Calculated properties

Q: What does r²SCAN give for AgCuIn in No. 187 (at 3 GPa)?
A: The DOS within ~0.4 eV of E_F is 0.215 states/eV per atom.

Task: estimate the BEEF-vdW result for Cr3Al4In4 in Cm (remark: not the ground state).
Answer: DOS within ~0.4 eV of E_F 0.605 states/eV per atom, spin polarisation near the Fermi level -18.38 % and max. atomic spin moment m_s 3.016 Bohr magnetons

Q: What does HSE12s give for ordered Hf₂Fe₂CuRhAl₀.₅In₁.₅ in No. 42 (under biaxial strain of +1% in the (001) plane)?
A: The DOS within ~0.4 eV of E_F is 0.257 states/eV per atom and the spin polarisation near the Fermi level is 10.47 %.

Task: estimate the GGA-PBEsol result for Ta₅CoRu₅Pt in No. 44 ([010]–[001] shear strain: +6.75%).
Answer: DOS within ~0.4 eV of E_F 0.758 states/eV per atom, energy relative to the unstrained structure 22.81 meV per atom and shearing stress 7.399 GPa